First-principles data

Compound; Space group; Case; Method; Remark; Result
splitting of surface-bound N₂H₄ into 2 surface-bound NH₂ fragments on molybdenum(110) with a pre-existing bromine coverage of 6.2 atoms per nm²; -; A = 1.12 nm²; r2SCAN+rVV10//rev-vdW-DF2; "the same calculation in rev-vdW-DF2 missed its lab check on clean surfaces' barriers; any barrier to entering the layer is left out"; energy of the transition state relative to the gas-phase reactant -0.96 eV
elementary step SiH₂Cl₂* → SiH₂Cl* + Cl* on the Si-terminated (011) surface of IrSi (axes b < a < c); -; -; harmonic transition-state theory on RPBE//rev-vdW-DF2; "no saddle was found on the path; further bonds break past the saddle"; "log10 of the backward rate constant in s⁻¹ (300 °C, per site at unit coverages) 0.3; log10 of the reaction probability per collision from the gas (300 °C) -5.3"
Ta3 supported on H-capped Si(111), with a single H atom per top-layer Si atom; -; putative ground state, reactive adsorption included; r2SCAN+rVV10; it reacts with the surface, and a lower structure may well be missing; "shortest Ta-Ta distance within the cluster 2.58 Å; shortest distance to a surface H atom 1.78 Å; net Hirshfeld spin moment on the cluster 0.7 μB; adhesion energy against the free cluster frozen in this shape (positive if bound) 9.85 eV"
gaseous Mo(SiMe3)F5; -; name: pentafluoro(trimethylsilyl)molybdenum; ωB97M-V//ωB97X-D3(BJ); "not checked against measurements; spin-contaminated; lacks the spin-orbit correction; the neutral has a lower form"; adiabatic electron affinity (the anion is in loosely held pieces) 3.87 eV
alpha-quartz SiO2; P3221; B on Si's site next to Ge on Si's site, charge +1, spin 1, about C1 symmetry, nucleus: O with 2 Si at 1.59 to 1.63 Å, 2.6 Å from the atom with the most spin; DD-PBE0 on HSE06 geometries; HSE06, which gave the structure, may spread the hole too far; "isotropic ¹⁷O hyperfine coupling a -2.79 MHz; axial ¹⁷O hyperfine coupling b (A∥ = a + 2b) -3.58 MHz; quadrupole coupling eQVzz/h of ¹⁷O -5.75 MHz; net spin on the atom (in its Voronoi cell) 0.035 electrons"
N on O's site in amorphous In-Ga-Zn oxide (In:Ga:Zn = 2:1:2); -; at an O site originally bonded to Zn at 2.03 Å, Zn at 2.08 Å, In at 2.11 Å, In at 2.25 Å; r2SCAN; "a learned potential made the glass; not checked against measurements, and a related check on crystals missed; one site in one model; in a larger cell the conduction band may take its electrons"; transition level above valence band (+1/-1) 0.79 eV
Si0.5Ge0.5(100), with OH on each dimer's Si and H on its Ge, on alternate sides of the row; -; butanethiol adsorbed, supercell area 1.22 nm², p_gas = 10 Pa; transition-state theory on r2SCAN+rVV10; "not checked against measurements; one random arrangement of the alloy"; log10 of the equilibrium fractional coverage by the intact molecule, ignoring reactions (250 °C) -7.4
an isolated pair of neutral Ba and W atoms; -; lowest electronic state found, head-on collision, by centre-of-mass energy; scalar-relativistic PBE0; "not checked against measurements; lacks spin-orbit coupling, which matters here"; "distance of closest approach (at 1 eV) 2.133 Å; distance of closest approach (at 3 eV) 1.982 Å; distance of closest approach (at 10 eV) 1.772 Å; distance of closest approach (at 30 eV) 1.547 Å; distance of closest approach (at 100 eV) 1.268 Å"
Ta₄N₃; #139; vacancy-mediated Cu diffusion, ordered alloy, substitutional on the Ta site, paired with a Ta vacancy; HSE06 on r2SCAN geometries; "not checked against measurements; a hybrid on so coarse a k-mesh is unreliable in a metal; activation energies built on it missed their lab check"; migration barrier (within the (001) plane) 4.68 eV
rutile TiO₂ codoped with 1 Al_Ti and 1 Ta_Ti per 8 f.u.; -; lowest-energy configuration found, (110) film epitaxially strained to MoO₂, space group Cm; LDA; "not checked against measurements; for one orientation of the dopants"; "strain energy relative to the stress-free cell 180.8 meV per formula unit; mean in-plane stress (positive if tensile) -7.8 GPa; strain imposed on the film's plane through the basal lattice constant (positive if tensile) 5.79 %; strain imposed on the film's plane through lattice constant c (positive if tensile) -5.83 %"
amorphous GaZnO_x (Ga/Zn = 2/1); -; "O atom (bonded to 2 Ga and 2 Zn; 3.80 Å from the defect) at an O vacancy (charge 0; the missing O was bonded to 2 Ga and 2 Zn; nearest metals Ga at 1.4 Å, Ga at 1.6 Å, Zn at 2.1 Å, Zn at 2.6 Å and Ga at 3.4 Å)"; r2SCAN; "not checked against measurements; a learned potential made the glass; with the core hole its sign may differ"; "initial-state O 1s binding-energy shift (relative to its element's mean in the defect-free film) -0.13 eV; initial-state O 1s binding-energy shift (relative to the same atom without the defect) -0.30 eV"
2H-aluminium nitride; -; pair made of a B-on-Al substitution and a vacancy on the N sublattice, net charge -1 e; r2SCAN; -; "Bader charge of Al (one atom 1.8 Å from the defect's centre) 2.18 e; Bader charge of N (mean over 2 atoms 2.2 Å from the defect's centre) -2.37 e; Bader charge of Al (one atom 2.5 Å from the defect's centre, the lower in value of 2 sorts there) 1.70 e; Bader charge of Al (one atom 2.5 Å from the defect's centre, the higher in value of 2 sorts there) 1.76 e; Bader charge of Al (one atom 2.7 Å from the defect's centre) 2.39 e; Bader charge of Al (one atom 2.9 Å from the defect's centre) 2.40 e"
a-HfSiO₄; -; reaction Si-O + H2O → Si-OH + H-O of one molecule with one Si-O bond, at one 1.59 Å bond picked for a low transition state, with the attacked Si bonded to 4 O, and the leaving O to 1 Si and 1 Hf at an angle of 117° to the bond, before the molecule comes; r2SCAN+rVV10; a learned potential made the glass; "Bader charge of the attacked Si 3.24 e; Bader charge of the leaving O -1.45 e"
aqueous cleavage of the Si-N bond of Si(SiH3)(NH2)2-NHSiH3 (a cluster model of silicon-rich nitride) by acid hydrolysis with H3O⁺; -; with 3 extra explicit water molecules and 1 M etchant, via an associative route; B3LYP-D4/C-PCM; "this method missed its lab check; probably overstates the barrier, as another protonated group would leave first; ωB97M-V's Si-N barriers are far below those from measured etch rates"; Gibbs energy rise at 25 °C (between the two points that set ωB97M-V's barrier) 58.4 kJ/mol
dissociation of adsorbed CCCC into 2 adsorbed C2 on the Si-terminated Mo₃Si(110) surface; -; -; harmonic transition-state theory on optB88-vdW//rev-vdW-DF2; the same calculation in rev-vdW-DF2 missed its lab check on barriers; "log10 of the forward rate constant in s⁻¹ (200 °C) 3.1; log10 of the forward rate constant in s⁻¹ (300 °C) 4.9; log10 of the forward rate constant in s⁻¹ (400 °C) 6.2; log10 of the backward rate constant in s⁻¹ (300 °C, per site at unit coverages) 2.5"
4H-carborundum; #186; Os-on-Si substitution, at a cubic (k) Si lattice site, total spin moment 2 μB in the +2 charge state and 1 μB in the +1 charge state; HISS; this method missed its lab check; "transition level above valence band (+2/+1) 0.45 eV; transition level below conduction band (+2/+1) 3.23 eV"